DFT-PBEsol predicts that tetragonal cesium lead bromide [I4/mcm, tetragonal] (remark: without LO-TO splitting) has an ω_max(Γ) of 155 cm^-1.